CH2C(CH2)NC(CH2)N on the Ni/Si-terminated NiSi(010) surface (b < a < c setting) | rev-vdW-DF2 (remark: the surface itself rearranges) | shortest adsorbate-to-substrate C–Ni bond distance 2.07 angstrom | shortest adsorbate-to-substrate C–Si bond distance 1.89 angstrom | shortest adsorbate-to-substrate N–Ni bond distance 1.98 angstrom | shortest adsorbate-to-substrate N–Si bond distance 1.79 angstrom | max. C-C bond length (adsorbate) 1.50 angstrom | max. C-N bond length (adsorbate) 1.39 angstrom
CH3 adsorbed on Al/Ni-terminated NiAl(110) precovered with 3.0 (EtCp) per nm², simulation cell of 1.64 nm² in the surface plane | rev-vdW-DF2 | shortest adsorbate-to-substrate C–Ni bond distance 2.14 angstrom | shortest adsorbate-to-substrate C–Al bond distance 2.37 angstrom | max. C-H bond length (adsorbate) 1.11 angstrom